* 5-atom Rh cluster on clean h-La2O3(0001), energetically preferred 3D or upright adsorption geometry: r2SCAN+rVV10 shortest Rh-Rh distance within the cluster 2.41 Å, shortest distance to a surface O atom 2.06 Å, net Bader charge on the cluster -0.05 e, net Hirshfeld spin moment on the cluster 2.8 μB, adhesion energy against the free cluster frozen in this shape (positive if bound) 5.98 eV